| Formula | Space group | System | Method | Remark | Calculated energy gap [eV] | observed |
|---|---|---|---|---|---|---|
| Pb5SnSe6 | P-3m1 | +3% uniaxial strain along [0001], other dimensions held | optB86b-vdW | doubtful: the gap is so narrow that the bands may be crossed or inverted | 0.1 | - |
| triclinic MgCdCoAs2O8 | P1 | +0.8% biaxial strain in the (001) plane | r2SCANh | - | 2.6 | - |
| Ag2ZnSnS4 | I-42m | at 4.5 GPa | DFT-HSE06 | - | 1.5 | - |
| orthorhombic ordered Rb0.5K0.5CO | Cmcm | -3% uniaxial strain along [010] | DFT-r2SCAN | - | 2.9 | - |
| tetragonal CaPt2ZnGe | P4/nmm | on the lattice of CaPt2ZnSi | DFT-PBEsol | - | 0.0 | - |
| orthorhombic Li3NpO4 | Fmmm | - | PBEsol+SOC | doubtful | 0.0 | - |
| trigonal NbWMn4 | P-3m1 | - | DFT-r2SCAN | - | 0.0 | - |
| rhombohedral Ga4Al3PAs6 | R3m | - | DFT (LDA) | - | 0.8 | - |
| Rh2O3(II)-type iron(III) oxide | - | -0.75% biaxial strain in the (100) plane | DFT-HSE06 | - | 2.2 | unstrained Fe2O3 (R-3c): band gap = 2.1 eV (300 K) |
| GaAl3P3Bi | R3m | - | TASK | - | 1.0 | - |
| rhombohedral YZrTiNi9 | R3m | +2% biaxial strain in the (0001) plane | DFT (LDA) | - | 0.0 | - |
| cubic GeNbF6 | Fm-3m | - | WC | - | 0.0 | - |
| C18H16S2 | P21/c | at 4.5 GPa | PBEsol+D3 | - | 2.3 | - |
| FeB | P-6m2 | -0.75% uniaxial strain along [1-100] | HSE12s | - | 0.0 | unstrained FeB (Pnma): band gap = 0 eV (a metal, no gap) |
| Ba2Ag2Zn4GaPb | C2 | -0.8% uniaxial strain along [010] | WC | - | 0.0 | - |
| HfTaW2O8 | C2/m | - | DFT-PBEsol | - | 0.0 | - |
| tetragonal Li4OBr2 | I4/mmm | - | r2SCAN-L | doubtful: the cell isn't fully relaxed | 5.2 | - |
| tetragonal ZrMnPd6 | P4/mmm | on the lattice of TaMnPd6 | PBEsol+SOC | - | 0.0 | - |
| tetragonal mercurous fluoride | I4/mmm | at 0.5 GPa | evGW0@PBEsol | - | 3.3 | - |
| tetragonal WO3 | P4/ncc | +3.6% uniaxial strain along [100] | DFT-HSE06 | - | 1.6 | WO3 (P21/c): band gap = 2.7 eV (n-type) |
| orthorhombic iodine pentafluoride | Cmc21 | +1% biaxial strain in the (001) plane | HSE06+D3 | - | 6.6 | - |
| monoclinic Ni2BiSbAs2 | P21 | on the lattice of Pt2BiSbAs2 | PBEsol+DMFT | - | 0.0 | - |
| β-silicon nitride | P63/m | -2.4% uniaxial strain along [0001], other dimensions held | GFN1-xTB (tight binding) | - | 4.7 | unstrained Si3N4 (amorphous): band gap = 5.0 eV (298 K) |
| trigonal VMo2Si3C6 | P3m1 | +3% uniaxial strain along [1-100], other dimensions held | DFT-HSE06 | - | 0.0 | - |